3R-CuLaO2
functional: DD-r2SCANH
computed Eg^dir: 4.834 eV

NbLu2KO6 (space group No. 146)
functional: HSE03+SOC
computed Eg^dir: 5.051 eV
G_Hill: 55.78 GPa
Young's modulus (Voigt–Reuss–Hill average): 145.6 GPa
elastic tensor component C11: 228.9 GPa
elastic tensor component C12: 110.9 GPa
elastic tensor component C13: 69.87 GPa